{"compound": "BaSr2SiO5", "space_group": "Fmmm", "method": "r2SCAN meta-GGA", "mean Sr–neighbor distance (8 nearest neighbors) [Å]": 2.792}
{"compound": "SrCaSn2O6", "space_group": "Amm2", "method": "HSE06 hybrid DFT", "mean Sr–neighbor distance (8 nearest neighbors) [Å]": 2.578}
{"compound": "SrCaPbSnO6", "space_group": "Pc", "method": "r2SCAN meta-GGA", "mean Sr–neighbor distance (8 nearest neighbors) [Å]": 2.664, "mean Ca–neighbor distance (8 nearest neighbors) [Å]": 2.574}